Calculated properties

Formula, Space group, Case, Method, Electron work function [eV]
Bi2AsTe, R-3m, "(10-10) surface, 5.2 Å film", v2-sregTM, 4.0
SnPd₈As₂, No. 2, "(100)-oriented surface, thickness t = 8.9 Å", rev-vdW-DF2, 5.0
Al₂Ag₄Mg, No. 166, "(0001)-oriented surface, thickness t = 20.8 Å", GGA-PBEsol, 4.0
PtZr₃N, No. 63, "(110)-oriented surface, thickness t = 12.8 Å", GGA-PBEsol, 3.2